Computed values

Compound & Symmetry & Functional & Computed lowest direct bandgap [eV] \\
\hline
lithium disilicate & Ccc2, No. 37 & DFT-HSE06 & 7.28 \\